Computed values

Formula  Symmetry  Functional  ΔHf [eV atom⁻¹]
CaIr2In7  I4/mmm  MACE-MPA-0 (machine-learned potential)  -0.26